Simulation summary

β-Si₃N₄ (P6₃/m), uniaxial strain ∥ [0001]: +1%, transverse dimensions constant; CHGNet 0.3.0+D3(BJ) (machine-learned potential); strain energy: 1.378 meV atom⁻¹; uniaxial stress (tension positive): 3.944 GPa
cubic Cu₃V₃B (Fd-3m); DFT (PBE); magnetic moment per atom: 0.00 μB per atom